Simulation summary

We ran r²SCAN on Ti3O (No. 163) (at 600 kelvin) and found that its 50% thermal conductivity accumulation frequency is 117 cm-1 and its 90% thermal conductivity accumulation frequency is 222 cm-1.

When MgPtZn2 (No. 139) is calculated with r²SCAN, the energy below which phonons contribute half of the electrical resistivity at 77 K is 9.4 meV.